First-principles data

Compound, System, Functional, Average strontium–chlorine bond length [Å], Average strontium–hydroxide bond distance [Å], Mean Sr–O(water) bond distance [Å], "Hydrogen-bond number N_HB (donor: solute, acceptor: outer waters)", Number of H-bonds accepted from outer-shell waters
aqueous-phase [SrCl(OH)(H2O)5], "pentagonal bipyramid, 2S+1 = 1", B3LYP-D4/C-PCM with 12 explicit outer waters, 2.900, 2.559, 2.651, 8, 7